Formula  Symmetry  System  Method  Computed E$_{gap}$ [eV]  experimental value
SnGe$_{4}$SSe$_{4}$  C2/m  biaxially strained by +1% in the (001) plane  rev-vdW-DF2  0.00  -
ordered ZrS$_{0.25}$Se$_{1.75}$  -  freestanding sheet  GFN1-xTB (tight binding)  0.69  -
Na$_{2}$TaNbO$_{6}$  R3  -  PBE0@PBE  6.95  -
GeSi$_{2}$N$_{4}$  P2$_{1}$/m  -  HSE06@PBE  5.22  -
perovskite barium stannate  -  -  PBE0@PBE  3.34  band gap = 3.1 eV (perovskite)
Pb$_{2}$HfTiO$_{6}$  P4mm  pressure: 20 GPa  PW91  1.70  -
AlGaB$_{2}$N$_{4}$  P$\bar{4}$2m  -  SCAN  3.89  -
InCuSn$_{2}$  Pmma  -  PBEsol  0.00  -
wurtzite zinc selenide  P6$_{3}$mc  -  HSE06@PBE  2.15  band gap = 2.8 eV (wurtzite, 0 K, direct)
CuAl$_{2}$ (copper dialuminide)  I4/mmm  in the unit cell of RuAl$_{2}$  r²SCAN  0.00  unstrained CuAl2 (CuAl2 type, I4/mcm): band gap = 0 eV (a metal, no gap)
Nb2ZrN3  P2/m  on the lattice of Hf2ZrN3  PBEsol  0.00  -
MoO$_{3}$ (molybdenum trioxide)  -  freestanding sheet, strained +0.5% along both in-plane axes  HSE06@PBE  3.31  -